1. bixbyite diindium trioxide, F-for-O substitution: r2SCAN with HSE06 band edges (remark: a further charge may be stable; this method missed its lab check) most positive stable charge 1 e, lowest stable charge state 0.00 e
2. 2H-moly disulfide [P6$_3$/mmc], Ni-for-Mo substitution: DD-RSH-CAM (remark: a charge may not be stable; this method missed its lab check) most positive stable charge 0.00 e, lowest stable charge state -4 e
3. ferroelectric lithium metatantalate [R3c], H-for-O substitution: DD-RSH-CAM (remark: a further charge may be stable; this method missed its lab check) most positive stable charge 1 e, lowest stable charge state 0.00 e
4. dysprosium sesquioxide [Ia$\bar{3}$], C-for-O substitution: DD-RSH-CAM (remark: a further charge may be stable) most positive stable charge 4 e, lowest stable charge state -2 e
5. 4H-SiC [P63mc], interstitial O: DD-RSH-CAM (remark: a further charge may be stable; a lower state may be missing; this method missed its lab check) most positive stable charge 0.00 e, lowest stable charge state -2 e
6. rhombohedral Sb2Te3 [R-3m], As on Te's site, on the 6c site with 3 Sb neighbours at a mean 3.00 Å: HSE06 hybrid DFT (remark: this method missed its lab check) most positive stable charge 0.00 e, lowest stable charge state -1 e
7. ordered PbZr$_{0.5}$Ti$_{0.5}$O$_3$ [R3m], Al-for-Zr substitution: r2SCAN with HSE06 band edges (remark: a further charge may be stable; this method missed its lab check) most positive stable charge 1 e, lowest stable charge state -1 e
8. rutile germanium(IV) oxide, Zn at an interstitial site: r2SCAN with HSE06 band edges (remark: a lower state may be missing; a further charge may be stable) most positive stable charge 2 e, lowest stable charge state 1 e
9. monoclinic hafnium(IV) oxide, As-for-O substitution, 4e Wyckoff site with mixed coordination by hafnium (3) and oxygen (1), ⟨d⟩ = 2.19 Å over all neighbours: HSE06 hybrid DFT (remark: a further charge may be stable; not checked against measurements) most positive stable charge 5 e, lowest stable charge state -1 e
10. alpha-quartz silicon(IV) oxide [P3$_2$21], Bi-for-Si substitution: r2SCAN with HSE06 band edges (remark: a further charge may be stable; this method missed its lab check) most positive stable charge 1 e
11. C [Fd-3m], interstitial Cr: DD-RSH-CAM (remark: a lower state may be missing; this method missed its lab check) most positive stable charge 2 e
12. IGZO [R3m], Pb-for-In substitution: DD-RSH-CAM (remark: this method missed its lab check) most positive stable charge 1 e, lowest stable charge state -1 e
13. ordered Sc$_{0.125}$Al$_{0.875}$N [Cm], O at an interstitial site, alloy with an ordered atomic arrangement: DD-RSH-CAM (remark: a lower state may be missing; the carriers may be the host's own; a charge may not be stable; this method missed its lab check) most positive stable charge 2 e
14. As2Se3 [C2/m], Br on Se's site, on the 4i site with 3 As neighbours at a mean 2.62 Å: DD-RSH-CAM (remark: this method missed its lab check) most positive stable charge 1 e, lowest stable charge state -1 e
15. zirconium(IV) oxide [Pca2$_1$], Si-for-O substitution, lattice site of multiplicity 4 and Wyckoff letter a, bonded to 3 Zr and 1 O, bond lengths averaging 2.23 Å: HSE06 hybrid DFT (remark: a further charge may be stable) most positive stable charge 4 e, lowest stable charge state -2 e
16. cuprite red copper oxide, Ta-for-Cu substitution: r2SCAN with HSE06 band edges (remark: a further charge may be stable) most positive stable charge 3 e
17. beta-Ga2O3 [C2/m], interstitial W: r2SCAN with HSE06 band edges (remark: a lower state may be missing; a further charge may be stable) most positive stable charge 6 e, lowest stable charge state 1 e
18. B-ditantalum pentoxide [C2/c], Pt at an interstitial site: DD-RSH-CAM (remark: a lower state may be missing; a further charge may be stable; the carriers may be the host's own; a charge may not be stable; this method missed its lab check) most positive stable charge 6 e
19. cubic indium monoarsenide [F$\bar{4}$3m], Si-for-In substitution: DD-RSH-CAM (remark: this method missed its lab check) most positive stable charge 1 e, lowest stable charge state 0.00 e
20. zinc-blende aluminum monophosphide, Ti at an interstitial site: DD-RSH-CAM (remark: a lower state may be missing; a charge may not be stable; a further charge may be stable; this method missed its lab check) most positive stable charge 3 e
21. zinc-blende GeSi [F-43m], H on Ge's site: DD-RSH-CAM (remark: a charge may not be stable) most positive stable charge 1 e, lowest stable charge state -2 e
22. Al$_7$BN$_8$ [Cm], C at an interstitial site, alloy with an ordered atomic arrangement: HSE06 hybrid DFT (remark: a lower state may be missing; a further charge may be stable; this method missed its lab check) most positive stable charge 4 e, lowest stable charge state -2 e
23. h-boron nitride, As-for-B substitution: r2SCAN+rVV10 with HSE06 band edges most positive stable charge 2 e, lowest stable charge state -2 e
24. tungstia [P2$_1$/c], Na at an interstitial site: DD-RSH-CAM (remark: a lower state may be missing; this method missed its lab check) most positive stable charge 1 e, lowest stable charge state 0.00 e